First-principles data

formula; space group; case; functional; remark; result
bare Ru(0001); -; "reaction [C6H17N2Si]* + HfCl4 → Cl* + [C6H17N2Si]HfCl3* at a full inhibitor layer of bis(dimethylamino)dimethylsilane (bound by SiMe2(NMe2)2 → SiC6H17N2* + ½ H2; 1.9 per nm²), 1.57 nm² cell, gas at 10 Pa"; transition-state theory on optB88-vdW//r2SCAN+rVV10; "not checked against measurements; from a constrained structure, not a true saddle; the constraint may raise the top; the product can fall back, so it assumes a further step that takes 1 s; with estimated vibrations"; "log10(r_net / s⁻¹) per site at 150 °C, competing reactions neglected -5.3; log10(r_net / s⁻¹) per site at 250 °C, competing reactions neglected -6.7; log10(r_net / s⁻¹) per site at 350 °C, competing reactions neglected -7.7"
rutile tin(IV) oxide; -; P_Sn center, charge state +1; HSE06; -; "on-site spring constant k_min of phosphorus in the most compliant direction 18.2 eV/Å²; on-site IFC of P (intermediate axis) 26.1 eV/Å²; P self-force constant along the stiffest principal axis 32.0 eV/Å²"
hexagonal gallium mononitride; -; Ti_i center, charge +3, spin 1/2, about Cs symmetry, nucleus: Ga with 4 N at 1.83 to 2.21 Å, 1 Ti at 2.46 Å and 3 Ga at 2.63 to 2.72 Å, 2.46 Å from the atom with the most spin; HSE06; -; "⁶⁹Ga quadrupole coupling constant -58.7 MHz; electric field gradient asymmetry parameter 0.84; net spin within the atom's Voronoi cell 0.031 electrons; local s-channel spin population (PAW-sphere projection) -0.001 electrons; PAW-sphere p spin population of the atom 0.012 electrons; d-orbital spin population in the atom's PAW sphere 0.010 electrons"
gaseous COS; -; name: carbonyl sulfide; binary-encounter-Bethe (BEB) theory on Hartree-Fock orbitals with an ωB97M-V threshold; -; peak electron-impact TICS 5.76 Å²
(101) surface of α-cristobalite SiO2 with a single-silanol density of 4.9 nm⁻²; -; "Cl atom (in Cl2OV; bonded to V; one of 2 alike) of the adsorbed product of the step O-H* + VOCl3 → O-VOCl2* + HCl, coverage 0.61 × 10¹⁴ cm⁻²"; PBEsol ΔSCF on r2SCAN+rVV10 geometries; "its lab check passed, but had no case like this; the product may have lower forms"; Cl 2p3/2 binding energy (referenced to the vacuum level of the adsorbate-free surface, calibrated to one measured line) 205.52 eV
4H-carborundum; -; vanadium-on-silicon substitution complexed with the hydrogen interstitial, 4H polytype, charge state +2, C_3v symmetry; r2SCAN; further local modes may be missing; "H–C bond length at the defect 1.090 Å; net μ_spin 0 μB"
Fe lattice-matched in-plane to an Re(0001) substrate; -; -; r2SCAN+rVV10; this method missed its lab check on wetting; "formation energy per atom of monolayer 1 relative to the unstrained bulk metal (negative = wetting) 0.16 eV; formation energy per atom of monolayer 2 relative to the unstrained bulk metal -0.02 eV; formation energy per atom of monolayer 3 relative to the unstrained bulk metal 0.19 eV; excess surface energy of the monolayer-covered substrate over the bare substrate, bulk-metal reference 0.39 J/m²; monolayer binding energy per adatom, relative to atoms in vacuum, for the first ML (> 0 if bound) 4.72 eV; energy per atom for the first ML to go subsurface, under the outermost substrate layer 0.40 eV"
non-polar orthorhombic (Pbcn) HfO2 with Er on 6.25% of the cation sites and compensating vacancies on 1.56% of the O sites; -; stress-free, one quasi-random Hf30Er2O63 cell; r2SCAN+rVV10; -; "effective coordination number around Er 5.4; average bond length of Er 2.212 Å; effective coordination number around Hf 5.7; average bond length of Hf 2.078 Å; effective coordination number around O 2.9; average bond length of O 2.084 Å"
monoanion [WF6]⁻ in water solution; -; octahedral coordination, spin doublet; B3LYP-D4/C-PCM with 12 explicit outer waters; -; "W–F bond length (avg.) 1.914 Å; number of hydrogen bonds donated to outer-sphere water molecules 0.00; total number of HBs accepted from the outer solvating waters 3"
Ir(111) with a quarter monolayer of O adsorbed at fcc hollows in a (2×2) pattern; -; "surface Ir atom (bonded to 9 Ir, and to N of the adsorbate; 1.0 Å below the adsorbate-free surface's top heavy atom; one of 2 alike) beside intact adsorbed Hf(NMe2)4, coverage 0.98 × 10¹⁴ cm⁻²"; PBEsol ΔSCF on r2SCAN+rVV10 geometries; its lab check passed, but had no case like this; "BE(Ir 4f7/2) relative to the Fermi edge with single-line experimental calibration 60.47 eV; Ir 4f7/2 BE shift from the substrate signal -0.33 eV"
alpha-Al2O3; R-3c; C on Al's site, charge 0, spin 1/2, about C3 symmetry, nucleus: O with 1 C at 1.40 Å and 3 Al at 1.95 to 2.19 Å, 1.4 Å from the atom with the most spin, mean of 3 alike; DD-PBE0 on HSE06 geometries; -; "a_iso(¹⁷O) -34.4 MHz; ¹⁷O anisotropic hfi parameter (A∥ − a)/2 -11.9 MHz; electric quadrupole interaction constant eQV_zz/h of O-17 -9.34 MHz; net spin within the atom's Voronoi cell 0.058 electrons"
cubic MgO (100) slab model (rock salt, Fm-3m, 8 cation layers, no substrate); -; 2×2 lateral supercell (A = 35 Å²), top and bottom surfaces each carrying 1 NH3; r2SCAN+rVV10; not checked against measurements; "mean NH3–cation bond distance for surface NH3 with 1 cation neighbour 2.24 Å; average Bader charge of surface NH3 bonded to 1 cation -0.02 e; mean bond length of surface oxygen with 5 cation neighbours 2.10 Å; average Bader charge on surface O atoms bonded to 5 cations -1.67 e"
a-InGaZnO4 (cooling rate 270 K/ps); -; "In atom (neighbours O at 2.09, 2.10, 2.15, 2.18 and 2.27 Å; nearest metal Ga at 3.15 Å; 2.42 Å from the defect) at an O vacancy (charge +1; the missing O was bonded to 2 In and 2 Zn; nearest metals Zn at 1.8 Å, In at 2.0 Å, Zn at 2.1 Å, In at 2.4 Å and Ga at 3.4 Å)"; r2SCAN; "a learned potential made the glass; it may ionize in a larger cell; this form is never the stable one in HSE06"; "l = 0 component of the spin population in the atom's PAW augmentation sphere 0.008 electrons; atomic p spin population (PAW sphere) 0.000 electrons; d-orbital spin population in the atom's PAW sphere 0.002 electrons"
rearranged amorphous Si3N4 with NH2 and NH groups; -; one impact of a neutral 50 eV Ar atom, incident along the normal, on a line that passes 1.12 Å from N 4.2 Å below the top and 0.41 Å from Si 5.2 Å below the top, slab at 0 K; r2SCAN molecular dynamics; "one trajectory, not a mean; a learned potential made the glass"; "maximum depth d_max of Ar below the topmost host atom (negative above it) 4.55 Å; minimum projectile–H separation during the impact 1.85 Å; minimum projectile–N separation during the impact 1.65 Å; minimum projectile–Si separation during the impact 1.48 Å; highest recoil energy among the slab's silicon atoms 9.11 eV; highest recoil energy among the slab's nitrogen atoms 9.17 eV"
hybrid organosilica glass (SiCOH) with CH2 substituted for one in four bridging oxygens (simulation cell Si32C16O48H32); -; one Ar atom; rev-vdW-DF2 on r2SCAN+rVV10 geometries; "not checked against measurements; the glass is a bond-switching model"; "energy barrier for permeation from the gas phase to the highest saddle point on the most favourable path through the glass, median across 5 simulation cells 0.81 eV; overall diffusion barrier along the optimal minimum-energy path (MEP) through the glass, referenced to the lowest-energy site (5-cell median) 1.02 eV"
bare Au(111); -; ordered monolayer of the carboxylic acid C13H26O2 (R-COOH → RCOO* + ½ H2, R = dodecyl), 4.58 molecules per nm², 1 per cell; optB88-vdW on rev-vdW-DF2 geometries; "not checked against measurements; noisy by about 0.05 eV; without the herringbone reconstruction"; WF of the uncoated surface 5.46 eV
nickel monosilicide (NiSi); Pnma, No. 62; isolated 0.51 nm thick (100) slab, 8 atomic layers thick, Si surface and Ni subsurface layers on each side, 0.87 Å apart before relaxation; PBEsol on rescaled r2SCAN geometries; not checked against measurements; "E − E_bulk per atom at 0 K 0.695 eV per atom; excess energy normalized by the nominal surface area at 0 K 2.41 J/m²"
the reaction SiI2* → SiI* + I* on Si-terminated C54-TiSi2(111) precovered with 17.6 Si per nm²; -; 1.36 nm² cell; RPBE//rev-vdW-DF2; "the surface itself rearranges; the layer rearranges into a lower form than its reference; the layer has a lower arrangement that the search missed; the search may have missed a lower arrangement of the layer"; "activation energy from the adsorbed reactant 0.71 eV; transition-state energy relative to the separately adsorbed products 0.97 eV"
gas-phase dissociation HfF4(OMe2) → HfF3(OMe2) + F; -; -; r2SCAN-D4//ωB97X-D3(BJ); not checked against measurements; bond dissociation energy (BDE) at 0 K 6.99 eV
Nb5Cu4Si4; I4/m; r2SCAN structure; LAK + Boltzmann transport with a constant mean free path; not checked against measurements; "relative resistivity change in a transverse magnetic field (orbital effect, averaged over three axes, B times mean free path of 100 T nm) 2.6 %; relative resistivity change in a transverse magnetic field (orbital effect, averaged over three axes, B times mean free path of 1000 T nm) 58 %; orbital magnetoresistance with field parallel to current (average of three axes, B times mean free path = 100 T nm) 1.3 %; orbital magnetoresistance with field parallel to current (average of three axes, B times mean free path = 1000 T nm) 27 %"
CsCl-type IrAl(110)/3.2 O atoms per nm²/CsCl-type IrAl(110) junction; -; stacking from bottom to top, close-packed rows parallel; RPBE; "the same calculation in r2SCAN missed its lab check; an idealized interface; the parted faces rebuild"; W_sep,min 2.97 J/m²
B1-phase GaN with Li occupying 12.5% and Nb occupying 12.5% of cation sites; -; cell and ions relaxed to zero stress, single Ga36Li6Nb6N48 SQS cell; r2SCAN; the same calculation in r2SCAN+rVV10 missed its lab check; E − E_wz 440.3 meV per formula unit
gaseous InMe2(dmae)⁺; -; doublet, cation of: (2-dimethylaminoethoxo)dimethylindium; ωB97X-D3(BJ); -; "smallest angle between In–C and In–O bonds at the same In atom 99 °; maximum bond angle θ(C-In-O) 101 °; N-In-O bond angle 74 °"
C; Fd-3m; V on C's site, neutral, 1 unpaired electron; r2SCAN + T-matrix and Boltzmann transport; "this method missed its lab check; leaves out scattering by the defect's spin or reorientation; rough, as it's largely extrapolated to long waves; rough, as its electronic state depends on the k-points"; κ_lat(300 K) at a defect concentration of 1×10²¹ cm⁻³ 140 W/m-K